Calculated properties

According to r²SCAN and r²SCAN+rVV10, ordered InAs0.25P0.75 (P-43m) (remark: signs depend on the cell's orientation) has an ions' part of the Pockels coefficient (r41) of -1.00 pm/V.